r2SCAN+rVV10 predicts that ordered CdSe1.5S0.5 (space group No. 8) has a mean atomic volume of 24.5 A^3/atom.

r2SCAN meta-GGA gives CaHf5TiTaCo7Sb7As (space group No. 160) a mean atomic volume of 18.7 A^3/atom.

optB86b-vdW predicts that ZnRe2O8 (space group P-3m1) has a mean atomic volume of 16.0 A^3/atom.

r2SCAN meta-GGA predicts that Sc4GeAs3 (space group Cmmm) has a mean atomic volume of 20.6 A^3/atom.